formula	space group	system	method	remark	result
tetragonal RuTaO₄	I4₁md	(1 1 0) slab, 9.6-Å-thick slab	DFT-PBEsol	doubtful	work function 6.2 eV
trigonal Al₃Pt₂	P-3m1	Li on the Pt site, 1 out of 12	PET-OMat-S (machine-learned potential)	-	energy of substitution 2.3 eV
monoclinic V₂MgO₂F₈	C2/m	2D form, 3 ML	HISS	-	electron affinity 5.5 eV
trigonal In₃AuCa₃Ge₂	P31m	neutral interstitial H atom, 27-atom supercell	DFT-HSE06	-	density of electronic states g(E) within roughly 0.4 eV on either side of the Fermi level 0.184 states/eV per atom
L12 Fe₃Ge	-	Cr on the Fe site, 1 out of 24	DFT-PBEsol	-	density of electronic states g(E) within roughly 0.4 eV on either side of the Fermi level 0.881 states/eV per atom; spin polarization near the Fermi level -40.87 %; net spin magnetisation per cell 50.72 μ_B; max. atomic spin moment ms 2.251 μ_B
Ba4Au5Ge3	Cm	neutral Ba vacancy (next to 6 Au, 1 Ba and 6 Ge), 36-atom cell, from the pure elements	DFT-HSE06	doubtful: it includes the strain energy of another functional's geometry	defect formation enthalpy ΔHf 2.9 eV
rhombohedral GaS (gallium monosulfide)	R-3m	Ti on the Ga site, 7.14% Ti-doped	rVV10	-	net spin magnetisation per cell 1 μ_B; max. atomic spin moment ms 0.711 μ_B
trigonal Cd₃S₂Te	P3m1	neutral S vacancy (site 1 of 2), 24-atom supercell, referenced to the pure elements	mBEEF	doubtful: it includes the strain energy of another functional's geometry	defect formation enthalpy ΔHf 2.8 eV
orthorhombic PdNaKSe₂	Cmc2₁	(1 1 0) slab, 3.6-Å-thick slab	DFT-PBEsol	-	VBM depth below vacuum 3.5 eV
orthorhombic GaIn₄Te₄Se	Imm2	-	DFT-r2SCAN	-	average volume per atom 28 A^3/atom
tetragonal Zn₂Hg₂MgSe₅	I-4m2	(1 0 0) slab, 4.2-Å-thick slab	MS-B86bl	-	electron affinity 3.6 eV
hexagonal CuBaAs	P6₃/mmc	neutral Cu vacancy, 24-atom supercell	DFT-HSE06	-	density of electronic states g(E) within roughly 0.4 eV on either side of the Fermi level 0.181 states/eV per atom
tetragonal YB₄ (yttrium tetraboride)	P4/mbm	Zr on the Y site, 1 out of 8	r²SCAN+rVV10	-	density of electronic states g(E) within roughly 0.4 eV on either side of the Fermi level 0.112 states/eV per atom
tetragonal Pt (platinum)	I4/mmm	-	rMS-RPBEl	-	density of electronic states g(E) within roughly 0.4 eV on either side of the Fermi level 1.047 states/eV per atom
Hf3Zr2S9Te	Cm	sheet, 1 layer	rev-vdW-DF2	doubtful	VBM depth below vacuum 5.5 eV
tetragonal Ga₂Se₂Te	I4₁md	P on the Se site, 1 out of 12	DFT-PBEsol	-	theoretical maximum bandgap in the neighbourhood of the Fermi energy 1.286 eV; theoretical energy gap between occupied and unoccupied states 0.000 eV